formula, symmetry, theory, theoretical E_g (direct) [eV]
AuAlSe2, I-42d, DFT (r2SCAN), 0.615